Calculated properties

With DFT (PBEsol), we obtain for CoPt₃Ni₂ (100) (space group C2/m) (film thickness 6.5 Å) a surface energy of 1.9 J/m2.

With DFT-LDA, we obtain for ZnAl2GeN4 (space group I-42m) a calculated widest gap near the Fermi level of 2.916 eV and a calculated gap between filled and empty levels of 2.916 eV.